First-principles data

the reactant complex of the gas-phase protolysis IrF6 + HI → IrF5I + HF, quartet by ωB97X-D3(BJ) -> H-F distance (bond that the reaction forms) 2.61 Å, H-F Mayer bond order (bond that the reaction forms) 0.00
hydroxylated (101) face of α-cristobalite SiO$_2$ with 4.9 OH nm⁻² present as single silanols, band of the scissor of SiH2 bonded to two O (one mode per cell) at the reacting site after the step O-SiH2I* + H2O → O-SiH2(OH)* + HI (earlier: SiH2I2 binds at O-H and loses I as HI), computational cell 1.6 nm² in area by r2SCAN+rVV10 (remark: not checked against measurements; the product may have lower forms) -> infrared intensity (per cell, field normal to the surface) 81 km/mol
reaction Ir(EtCp)(chd)(g) + 9/2 H2(g) → Ir(s) + 13/2 C2H4(g), chd: 1,3-cyclohexadiene by r2SCAN+rVV10//rev-vdW-DF2 (remark: this method missed its lab check, putting depositions too far uphill) -> electronic reaction energy 1.11 eV, reaction free energy with each gas at 1 bar (200 °C) -0.22 eV, reaction free energy with each gas at 1 bar (300 °C) -0.58 eV, reaction free energy with each gas at 1 bar (400 °C) -0.92 eV
amorphous Al2O3 between Ru(0001) electrodes, Al atom (bonded to 5 O at 1.77 to 1.98 Å; 3.7 Å into the amorphous Al2O3 from the electrode's outer plane) in a stack by PBEsol ΔSCF on r2SCAN geometries (remark: atoms' shifts narrowly missed their lab check; one small model of the interface; the stack has a lower, rebuilt form; the shift's zero is unsure by a few tenths of an eV; the frozen core made Al's shifts 12% off in test molecules) -> core-level Al 2p binding-energy shift (relative to the mean line 3 to 5.5 Å from the metal in the amorphous Al2O3) -0.10 eV, initial-state part of the Al 2p shift (relative to the mean line 3 to 5.5 Å from the metal in the amorphous Al2O3) -0.03 eV, final-state (screening) part of the Al 2p shift (relative to the mean line 3 to 5.5 Å from the metal in the amorphous Al2O3) -0.07 eV
gas-phase reaction Cu(acac)(PH3) → Cu(acac) + PH3, acac: acetylacetonato by a collision-limit estimate on ωB97M(2)//PBE0-D3(BJ) (remark: not checked against measurements) -> log10 of an upper bound on the high-pressure rate constant in s⁻¹ (200 °C) 0.2, log10 of an upper bound on the high-pressure rate constant in s⁻¹ (300 °C) 3.1, log10 of an upper bound on the high-pressure rate constant in s⁻¹ (400 °C) 5.1
(111) face of silicon with one hydrogen atom bonded to each outermost atom, recoil ejection of SiH from the surface, SiH group with 3 Si–Si bonds to the solid and its Si at 1.50 Å below the outermost atom, launched as a whole along the outward normal, 1.15 nm² surface cell, T = 0 K by r2SCAN molecular dynamics (remark: this method missed its lab check on differences between elements' cohesive energies) -> threshold recoil energy 8.51 eV, ratio of the threshold recoil energy to the frozen-atom removal energy 1.22
the reaction 2 TaI5(g) + 11 [Al(CH3)2Cl]2(g) → Ta2Al(s) + 10 Al(CH3)2I(g) + 11 Al(CH3)Cl2(g) + 13 CH3(g) by r2SCAN+rVV10//rev-vdW-DF2 (remark: this method missed its lab check, putting depositions too far uphill) -> electronic reaction energy 33.91 eV, reaction free energy with each gas at 1 bar (200 °C) 15.35 eV, reaction free energy with each gas at 1 bar (300 °C) 11.91 eV, reaction free energy with each gas at 1 bar (400 °C) 8.50 eV
gaseous AlHEt2, name: diethylhydridoaluminium by B2GP-PLYP-D3(BJ)//ωB97X-D3(BJ) -> vertical ionization energy 9.20 eV, adiabatic ionization energy 8.47 eV
beta-Si$_3$N$_4$, complex formed by a silicon-on-nitrogen antisite defect and a vacant nitrogen site (Si$_{\mathrm{N}}$–Va$_{\mathrm{N}}$), first N site 3-coordinate by Si, mean 1.73 Å, second N site 3-coordinate by Si, mean 1.74 Å, spin-only moments 1 μB (charge +1) and 0 μB (charge 0), charge +1 in a higher-lying local minimum by HISS (remark: such values missed their lab check) -> relaxation energy (charge +1, from the geometry of charge 0) 0.97 eV, Huang Rhys factor (charge +1, from the geometry of charge 0) 19, effective phonon energy (charge +1, along the +1/0 configuration coordinate) 44 meV, relaxation energy (charge 0, from the geometry of charge +1) 1.15 eV, Huang Rhys factor (charge 0, from the geometry of charge +1) 19, effective phonon energy (charge 0, along the +1/0 configuration coordinate) 54 meV
gas-phase silylation reaction AlF$_3$ + SiH$_4$ → Al(SiH$_3$)F$_2$ + HF by ωB97M-V//ωB97X-D3(BJ) -> Eckart tunneling factor at the highest transition state (100 °C) 1, Eckart tunneling factor at the highest transition state (200 °C) 1, Eckart tunneling factor at the highest transition state (300 °C) 1, Eckart tunneling factor at the highest transition state (400 °C) 1
gaseous InCl(OH)2, name: chlorodihydroxoindium by r2SCAN-D4//ωB97X-D3(BJ) (remark: not checked against measurements) -> vertical ionization energy 10.66 eV, adiabatic ionization energy 10.34 eV, vertical electron affinity 0.72 eV, adiabatic electron affinity 1.82 eV, anion vertical detachment energy 2.87 eV
zinc-blende SiC, molybdenum on the silicon site (Mo$_{\mathrm{Si}}$), neutral defect with 2 unpaired electrons by HSE06 (partly with r2SCAN force constants) + T-matrix and Boltzmann transport (remark: the same calculation in r2SCAN missed its lab check; leaves out scattering by the defect's spin or reorientation; may not be converged in the phonon mesh; from a small supercell, whose images affect the defect strongly) -> lattice thermal conductivity at 300 K (1e17 defects/cm³) 536 W/(m K), lattice thermal conductivity at 300 K (1e18 defects/cm³) 505 W/(m K), lattice thermal conductivity at 300 K (1e19 defects/cm³) 406 W/(m K), lattice thermal conductivity at 300 K (1e20 defects/cm³) 224 W/(m K)